First-principles data

At the r2SCAN level, trigonal W2Hf3ScC6 (No. 156) shows a net moment of 0.00 μB per atom.
According to r2SCAN, tetragonal Ca2Li2IF5 (No. 129) has a net moment of 0.00 μB per atom.